| formula | case | functional | remark | length of the shortest hafnium–oxygen bond [Å] | longest Hf–O bond [Å] | length of the Hf-N bond to the adsorbed species [Å] |
|---|---|---|---|---|---|---|
| amorphous HfO2 with 6.7 OH per nm² | surface Hf atom (bonded to 6 O, and to N of the adsorbate; 1.4 Å below the adsorbate-free surface's top heavy atom) beside intact adsorbed Ta(NMe2)5, coverage 0.84 per nm² | r2SCAN+rVV10 | one small patch, and a learned potential made the glass; a bond of the surface opens | 2.05 | 2.27 | 2.41 |